Calculated properties

In3P2As [P3m1], -1.5% biaxial strain parallel to (0001) by HSE06@PBE => calculated bandgap energy 1.1 eV